DFT results

1. an O vacancy in amorphous InGaZnO4 of low density (5.53 g/cm³), 168-atom sample no. 8: HSE06 (relaxed in HSE06) + transition-state theory with r2SCAN prefactors (remark: a learned potential made the glass; not checked against measurements) log10(D [cm²/s]) (q = +2, T = 100 °C) -19.1, log10(D [cm²/s]) (q = +2, T = 200 °C) -15.6, log10(D [cm²/s]) (q = +2, T = 300 °C) -13.4, log10(D [cm²/s]) (q = +2, T = 400 °C) -11.8